Calculated properties

According to r²SCAN, Ba$_{2}$LaCu$_{2}$VO$_{8}$ (P4/mmm, No. 123) has a shear modulus of 76.0 GPa, a Young's modulus E of 192 GPa, a Poisson's ratio σ of 0.26, a density of 6.61 g/cm³, a bulk modulus of 131 GPa and a Ranganathan–Ostoja-Starzewski anisotropy index of 0.32.